First-principles data

Compound & Symmetry & System & Method & Result \\
\hline
Mg$_{2}$CdZnSe$_{4}$ & Cm, #8 & -1.6% biaxial strain in the (001) plane & MACE-MPA-0 (machine-learned potential) & E(ε) − E(0) 2.945 meV/atom; avg. in-plane stress (+ = tension) -1.101 GPa \\
SrZrPt2 & P4/mmm & - & PBEsol & compression modulus 98 GPa \\
Fe$_{2}$Si & P$\bar{3}$m1, #164 & +0.75% shear strain between [0001] and [11-20] & HSE06 & DOS within ~0.2 eV of E$_{F}$ 0.385 states/eV per atom; spin polarization near the Fermi level -45.05 %; maximum local spin moment 3.094 μB \\
Cu2Te2S & C2/m & - & vdW-DF-cx & atomic volume 22.5 Å³/atom \\